AMSET (on r2SCAN's bands) predicts that beta-PbO (Pbcm) has a mobility of electrons in the cell of 71.8 cm²/(V s) and a mobility of holes in the cell of 2.4 cm²/(V s).
r2SCAN+rVV10 gives monoclinic InAlSnO5 (C2/m) a net moment of 0.00 μB per atom.
r2SCAN+rVV10 gives the (130) surface of Bi2Mg10Te7 (Imm2) (remark: perhaps lowered by a distortion) a surface energy of 0.52 J/m².
r2SCAN+rVV10 gives monoclinic Sc2S3 (C2/m) a bulk modulus of 64 GPa.
HSE06 hybrid DFT predicts that orthorhombic K3OsNb2O6(BO3)2 (Ima2) has a calculated band gap of 2.04 eV.
r2SCAN meta-GGA predicts that orthorhombic Hf2GeN4 (Fddd) has a calculated band gap of 1.40 eV.
r2SCAN+rVV10 gives monoclinic Sn2SiO4 (P2/c) a density of 5.39 g/cm³, an energy above competing phases of 62 meV/atom and a cohesive energy of 5.39 eV/atom.
r2SCAN+rVV10 predicts that monoclinic NiSi2S5 (C2/m) has a largest atomic moment of 1.43 μB, a magnetisation of 0.00 T and a lead of parallel spins over the best other order of -17 meV per magnetic atom.
r2SCAN meta-GGA predicts that rhombohedral MnCoNi5Al3 (R3m) has a shear modulus of 75 GPa and a Young's modulus of 196 GPa.
r2SCAN+rVV10 predicts that AuNbSbTe4 (R3m) (remark: the magnetic order is undecided) has a net moment of 0.00 μB per atom.
r2SCAN meta-GGA gives Cr2FeP3 (P21/c) an energy above competing phases of 49 meV/atom and a states at Fermi level of 0.34 per eV per atom.
r2SCAN+U predicts that triclinic Ni2FeF7 (P-1) has a density of 4.40 g/cm³ and an energy above competing phases of 14 meV/atom.